DFT results

When the reaction O-MoCl4* + H2 → O-MoHCl3* + HCl (co-reactant's ligand exchange; following O-H* + MoCl5 → O-MoCl4* + HCl; the grafted Mo is bonded to one O of the surface) on α-cristobalite SiO2(101) with 4.9 single silanols per nm² (1.63 nm² cell) is calculated with transition-state theory on RPBE//r2SCAN+rVV10 (remark: r2SCAN+rVV10 missed its lab check on barriers), the base-10 logarithm of the per-site rate (s⁻¹, per free site) of barrier crossing from the gas at 1 Torr and 100 °C is -13.0, the base-10 logarithm of the per-site rate (s⁻¹, per free site) of barrier crossing from the gas at 1 Torr and 200 °C is -9.5, the base-10 logarithm of the per-site rate (s⁻¹, per free site) of barrier crossing from the gas at 1 Torr and 300 °C is -7.3 and the base-10 logarithm of the per-site rate (s⁻¹, per free site) of barrier crossing from the gas at 1 Torr and 400 °C is -5.7. We ran transition-state theory on HSE06-D3(BJ)//r2SCAN+rVV10 on the etch step F2(g) → F (on a further Si and a further Si) + F (on the site's own Si), with the surface's Si-Si parted (the first reaction of F2 near the Si-Ge back bond of (*Ge)2SiF2; once the site has reacted with 1 F2; Ge in place of three of the site's Si neighbours) on Si(100)(2×1)-F, one F atop each dimer atom (1.18 nm² supercell) (remark: r2SCAN+rVV10 missed its lab check on barriers; another bond may react more easily; the saddle may be that of another motion) and found that its log10 of the rate per empty site in s⁻¹ for gas-phase reactant at 1 Torr crossing the barrier at 25 °C is 1.3, its log10 of the rate per empty site in s⁻¹ for gas-phase reactant at 1 Torr crossing the barrier at 250 °C is 2.1 and its log10 of the rate per empty site in s⁻¹ for gas-phase reactant at 1 Torr crossing the barrier at 600 °C is 2.7. We ran transition-state theory on rev-vdW-DF2//r2SCAN+rVV10 on the reaction Si2H6(g) + H* → Si2H5* + H2(g) (exchange with a surface group; the molecule's Si atom gives one of its own H atoms to the leaving group, and takes the surface's) at a surface Ge atom next to Ge on H-covered Si(001)-2×1 (2.36 nm² cell) (remark: not checked against measurements) and found that its base-10 logarithm of the per-site rate (s⁻¹, per free site) of barrier crossing from the gas at 1 Torr and 400 °C is -9.5, its base-10 logarithm of the per-site rate (s⁻¹, per free site) of barrier crossing from the gas at 1 Torr and 600 °C is -6.4, its base-10 logarithm of the per-site rate (s⁻¹, per free site) of barrier crossing from the gas at 1 Torr and 800 °C is -4.5, its base-10 logarithm of the per-site rate (s⁻¹, per free site) of barrier crossing from the gas at 1 Torr and 1000 °C is -3.1, its base-10 logarithm of the rate constant (s⁻¹) at 400 °C, with the adsorbed state as the initial state is -1.2 and its base-10 logarithm of the rate constant (s⁻¹) at 600 °C, with the adsorbed state as the initial state is 2.3. We ran transition-state theory on HSE06-D3(BJ)//r2SCAN+rVV10 with a ωB97M-V cluster correction on the reaction SiH3Cl(g) → SiH3* + Cl* (dissociative adsorption) at the two atoms of one dimer (bare Ge and bare Ge) on Ge(001)-(2×1):H surface, apart from the reacting sites (2.56 nm² supercell) (remark: r2SCAN+rVV10 missed its lab check on barriers) and found that its base-10 logarithm of the per-site rate (s⁻¹, per free site) of barrier crossing from the gas at 1 Torr and 300 °C is 1.0, its base-10 logarithm of the per-site rate (s⁻¹, per free site) of barrier crossing from the gas at 1 Torr and 400 °C is 1.2, its base-10 logarithm of the per-site rate (s⁻¹, per free site) of barrier crossing from the gas at 1 Torr and 500 °C is 1.3, its base-10 logarithm of the rate constant (s⁻¹) at 300 °C, with the adsorbed state as the initial state is 7.3, its base-10 logarithm of the rate constant (s⁻¹) at 400 °C, with the adsorbed state as the initial state is 7.9 and its base-10 logarithm of the rate constant (s⁻¹) at 500 °C, with the adsorbed state as the initial state is 8.4. When the etch step (*N)2SiF2 + H2O(g) → (*N)SiF2(OH) + *NH (H2O breaking the Si-N back bond; once the site has reacted with 1 HF) on amorphous Si3N4 with 4.3 F and 4.3 NH per nm² (Si site with initial d(Si–F) = 1.58, 1.58 Å and d(Si–N) = 1.73, 1.74 Å, 1.16 nm² supercell) is calculated with transition-state theory on rev-vdW-DF2//r2SCAN+rVV10 (remark: r2SCAN+rVV10 missed its lab check on barriers; its edge-sharing tetrahedra may be unusually reactive; one patch of a glass that a learned potential made; one site of one small amorphous model; the surface is metastable, as it has a lower form), the log10 of the rate per empty site in s⁻¹ for gas-phase reactant at 1 Torr crossing the barrier at 25 °C is -13.2, the log10 of the rate per empty site in s⁻¹ for gas-phase reactant at 1 Torr crossing the barrier at 250 °C is -6.7, the log10 of the rate per empty site in s⁻¹ for gas-phase reactant at 1 Torr crossing the barrier at 600 °C is -3.1, the base-10 logarithm of the forward rate constant in s⁻¹ at 25 °C, with the adsorbed state as the initial state is -10.6, the base-10 logarithm of the forward rate constant in s⁻¹ at 250 °C, with the adsorbed state as the initial state is -1.2 and the base-10 logarithm of the forward rate constant in s⁻¹ at 600 °C, with the adsorbed state as the initial state is 3.8. When the reaction H2(g) + Cl* → H* + HCl(g) (exchange with a surface group; the two bonds swap partners) at a surface C atom on otherwise H-covered 4H-SiC(000-1) (a neighbouring C bears H, 0.98 nm² cell) is calculated with transition-state theory on rev-vdW-DF2//r2SCAN+rVV10 (remark: not checked against measurements), the base-10 logarithm of the per-site rate (s⁻¹, per free site) of barrier crossing from the gas at 1 Torr and 1100 °C is -3.5, the base-10 logarithm of the per-site rate (s⁻¹, per free site) of barrier crossing from the gas at 1 Torr and 1350 °C is -2.1 and the base-10 logarithm of the per-site rate (s⁻¹, per free site) of barrier crossing from the gas at 1 Torr and 1600 °C is -0.9.